At the DFT-r2SCAN level, PbCl2-type thorium disulphide shows a low-frequency dielectric constant of 27.
According to r²SCAN+SOC, conduction electrons in InGaS<sub>3</sub> in Cmc2<sub>1</sub>, No. 36 has a highest power factor normalised by the relaxation time at 300 K with a Seebeck coefficient of magnitude no less than 100 microvolts per K of 1.9 ×10¹⁰ W/(m K² s) and a highest power factor normalised by the relaxation time at 600 K with a Seebeck coefficient of magnitude no less than 100 microvolts per K of 21 ×10¹⁰ W/(m K² s).
At the r²SCAN+SOC level, conduction electrons in CaAuAs in P6<sub>3</sub>/mmc, No. 194 (remark: The undoped crystal's own electrons and holes change the coefficient by 10 μV/K or more up to 10²⁰ per cm³ at 300 K, up to 10²⁰ at 600 K and up to 10²⁰ at 900 K, and the second set's often at heavier doping and lower temperature too. Those values, of which some even have their sign reversed, hang on the overlap, and on giving electrons and holes the same relaxation time. r2SCAN can close a real gap) shows a (PF/τ)_max (300 K) of 6.0 ×10¹⁰ W/(m K² s), a (PF/τ)_max (600 K) of 19 ×10¹⁰ W/(m K² s) and a (PF/τ)_max (900 K) of 38 ×10¹⁰ W/(m K² s).
At the r²SCAN+U level, RbCr3O8 in C2/m shows a heat of formation of -2.0 eV atom⁻¹.
At the DFT-r2SCAN level, CaRuO<sub>4</sub> in I4<sub>1</sub>/amd, No. 141 (remark: without LO-TO splitting) shows a highest optical phonon frequency at Γ of 884 1/cm.
According to DFT-r2SCAN, orthorhombic inverse perovskite Ca<sub>3</sub>GeO in Pnma, No. 62 (T/K = 300) has a third- to second-order force ratio F<sub>3</sub>/F<sub>2</sub> in percent at classical thermal displacements of 15, a Γ<sub>4ph</sub> as a percentage of Γ<sub>total</sub> for heat-carrying phonons of 14 and a percentage of κ<sub>lat</sub> carried by phonon coherences of 16.
At the r²SCAN+U level, chromium sesquioxide in R-3c, No. 167 (T/K = 600) shows a wavenumber below which modes carry 50% of the heat in a polycrystal with 100 nm grains of 166 1/cm and a wavenumber below which modes carry 90% of the heat in a polycrystal with 100 nm grains of 325 1/cm.
At the DFT-r2SCAN level, RuBi<sub>4</sub>I<sub>2</sub> in I4/m, No. 87 shows an electron-phonon contribution to the band gap temperature coefficient at 300 K (fixed lattice) of -0.72 meV/K, a zero-point vibrational correction to the bandgap without lattice expansion of -92 meV and a fixed-lattice el-ph ΔE<sub>g</sub>(300 K) including ZPR of -268 meV.
According to DFT-r2SCAN, lanthanum orthoniobate in P2/c, No. 13 has an ε<sub>∞</sub> of 4.56, a vibrational part of the static dielectric constant of 13.1, an optical index n of 2.13, a birefringence magnitude of 0.117, a sub-bandgap reflectance of 0.131 and an electronic polarisability of 10.7 Å³ per formula unit. Measurements on LaNbO4 (fergusonite, C2/c) find a refractive index of 2.077 (single crystal, least principal value).
According to HSE06+SOC, p-type carriers in sillimanite (Al<sub>2</sub>SiO<sub>5</sub>) in Pnma, No. 62 has a (PF/τ)_max (300 K) of 15 ×10¹⁰ W/(m K² s), a (PF/τ)_max (600 K) of 23 ×10¹⁰ W/(m K² s) and a (PF/τ)_max (900 K) of 24 ×10¹⁰ W/(m K² s).
According to HSE06+SOC, CuPt-ordered Ga2AsP in R3m has an intrinsic S at 900 K of -320 μV K⁻¹.
According to r²SCAN+SOC, conduction electrons in hexagonal trisodium bismuthide in P6<sub>3</sub>/mmc, No. 194 (remark: The undoped crystal's own electrons and holes change the coefficient by 10 μV/K or more up to 10¹⁸ per cm³ at 300 K, up to 10¹⁹ at 600 K and up to 10¹⁹ at 900 K, and the second set's often at heavier doping and lower temperature too. Those values hang on the gap, and on giving electrons and holes the same relaxation time. r2SCAN can close a real gap. HSE06 gives these bands a gap of 0.02 eV) has a thermoelectric power (TEP) at 900 K with doping of 1e+18 per cubic centimetre of -60 μV K⁻¹ and a thermoelectric power (TEP) at 900 K with doping of 1e+19 per cubic centimetre of -80 μV K⁻¹.
According to DFT-r2SCAN, La13Gd3O24 in C2 (at 300 K) has a third- to second-order force ratio F<sub>3</sub>/F<sub>2</sub> in percent at classical thermal displacements of 15, a Γ<sub>4ph</sub> as a percentage of Γ<sub>total</sub> for heat-carrying phonons of 3 and a percentage of κ<sub>lat</sub> carried by phonon coherences of 10.
According to HSE06+SOC, holes in AgTaO3 in R3c has a thermoelectric power (TEP) at 600 K with doping of 1e+18 per cubic centimetre of 853 μV K⁻¹, a thermoelectric power (TEP) at 600 K with doping of 1e+19 per cubic centimetre of 655 μV K⁻¹, a thermoelectric power (TEP) at 600 K with doping of 1e+20 per cubic centimetre of 457 μV K⁻¹ and a thermoelectric power (TEP) at 600 K with doping of 1e+21 per cubic centimetre of 261 μV K⁻¹.
According to r²SCAN+SOC, p-type carriers in Na<sub>3</sub>H<sub>5</sub>Se<sub>4</sub>O<sub>16</sub> in P-1, No. 2 (remark: The holes are so heavy that they may hop rather than move in bands, which the calculation assumes) has a thermoelectric power (TEP) at 900 K with doping of 1e+18 per cubic centimetre of 885 μV K⁻¹, a thermoelectric power (TEP) at 900 K with doping of 1e+19 per cubic centimetre of 687 μV K⁻¹, a thermoelectric power (TEP) at 900 K with doping of 1e+20 per cubic centimetre of 489 μV K⁻¹ and a thermoelectric power (TEP) at 900 K with doping of 1e+21 per cubic centimetre of 290 μV K⁻¹.
According to DFT-r2SCAN, Cu2Al6O5(BO3)4 in Cm (at 600 K) has a lattice component of thermal conductivity (κ<sub>l</sub>) of 1.8 W m-1 K-1, a lattice thermal conductivity κ<sub>l</sub> in the absence of isotopic disorder of 1.8 W m-1 K-1, a lattice thermal conductivity at a grain size of 100 nm of 1.7 W m-1 K-1, a lattice thermal diffusivity α<sub>L</sub> of 0.57 mm²/s, a constant-volume heat capacity of 3.20 MJ/(m³ K) and a heat-capacity-weighted anharmonic phonon linewidth as a percentage of frequency of 6.7.
According to DFT-r2SCAN, magnesium metagermanate ilmenite (T/K = 300) has a median heat-carrier MFP of 68 nm, a median v<sub>g</sub> (heat carriers) of 4.5 km s⁻¹ and a median lifetime of heat-carrying phonons of 13 ps.
According to DFT-r2SCAN, trimagnesium dinitride in R-3c, No. 167 (T/K = 300) has a median heat-carrier MFP of 40 nm, a median v<sub>g</sub> (heat carriers) of 5.0 km s⁻¹ and a median lifetime of heat-carrying phonons of 6.7 ps.
According to DFT-r2SCAN, Mg2RuH4 in Cmcm (at 300 K) has a 50% quantile of the κ<sub>L</sub>-weighted phonon frequency distribution of 75 1/cm and a 90% quantile of the κ<sub>L</sub>-weighted phonon frequency distribution of 184 1/cm.
At the DFT-r2SCAN level, Mn2P2S7 in C2 (at 300 K) shows a median heat-carrier MFP of 41 nm, a median v<sub>g</sub> (heat carriers) of 2.3 km s⁻¹ and a median lifetime of heat-carrying phonons of 18 ps.
According to DFT-r2SCAN, Ba<sub>3</sub>Ge<sub>6</sub>O<sub>9</sub>N<sub>4</sub> in P3, No. 143 (remark: signs depend on the cell's orientation) has a second-order non-linear optical coefficient d11 of 0.62 pm/V, a second-order non-linear optical coefficient d22 of -0.52 pm/V, a second-order non-linear optical coefficient d33 of -0.49 pm/V and a second-order non-linear optical coefficient d31 of -0.22 pm/V.
At the DFT-HSE06 level, Li<sub>4</sub>Al<sub>3</sub>Si<sub>3</sub>O<sub>12</sub>Cl in P-43n, No. 218 shows an ε<sub>∞</sub> of 2.32, an optical index n of 1.52, a birefringence magnitude of 0.000, a sub-bandgap reflectance of 0.043 and an electronic polarisability of 21.8 Å³ per formula unit.
According to r²SCAN+SOC, p-type carriers in kesterite copper zinc tin selenide in I-4, No. 82 (remark: The undoped crystal's own electrons and holes change the coefficient by 10 μV/K or more up to 10¹⁹ per cm³ at 300 K, up to 10²⁰ at 600 K and up to 10²⁰ at 900 K, and the second set's often at heavier doping and lower temperature too. Those values, of which some even have their sign reversed, hang on the gap, and on giving electrons and holes the same relaxation time. r2SCAN usually makes a gap too narrow. HSE06 gives these bands a gap of 0.75 eV) has a thermoelectric power (TEP) at 600 K with doping of 1e+18 per cubic centimetre of -65 μV K⁻¹, a thermoelectric power (TEP) at 600 K with doping of 1e+19 per cubic centimetre of 87 μV K⁻¹, a thermoelectric power (TEP) at 600 K with doping of 1e+20 per cubic centimetre of 254 μV K⁻¹ and a thermoelectric power (TEP) at 600 K with doping of 1e+21 per cubic centimetre of 117 μV K⁻¹.
According to r²SCAN+SOC, p-type carriers in barium pentatitanate in P2<sub>1</sub>/c, No. 14 has a thermoelectric power (TEP) at 600 K with doping of 1e+18 per cubic centimetre of 735 μV K⁻¹, a thermoelectric power (TEP) at 600 K with doping of 1e+19 per cubic centimetre of 537 μV K⁻¹, a thermoelectric power (TEP) at 600 K with doping of 1e+20 per cubic centimetre of 340 μV K⁻¹ and a thermoelectric power (TEP) at 600 K with doping of 1e+21 per cubic centimetre of 150 μV K⁻¹.